Calculated properties

DFT-LDA gives the (1 0 0) face of Co1 Ni2 Zn1 (I4/mmm) (5.3 Å slab) a D(E) averaged from about 0.2 eV below to about 0.2 eV above E_F of 1.551 states/eV per atom, a spin polarization P close to the Fermi level of -76.24 % and a largest local spin magnetic moment μ_spin of 1.843 Bohr magnetons.

r²SCAN gives the (1 0 0) face of Co1 O6 Pt1 Sr2 (I4/m) (7.9 Å slab) a D(E) averaged from about 0.2 eV below to about 0.2 eV above E_F of 0.423 states/eV per atom, a spin polarization P close to the Fermi level of -57.86 % and a largest local spin magnetic moment μ_spin of 2.647 Bohr magnetons.